r2SCAN+SOC run on SrRh2Sn2 (space group P4/nmm), (100) surface, 6.8 Å film (remark: doubtful: it includes the strain energy of another functional's geometry) finished: surface energy = 1.02 J/m2